NiRhCaSi₂ (I4̄m2) by DFT (LDA) -> near-Fermi-level density of states (DOS, window half-width ≈ 0.2 eV) 0.549 states/eV per atom
Ga₂Na₂S₃Se (P3m1), at 3 GPa by optB88-vdW -> volume per atom 23 Å³ per atom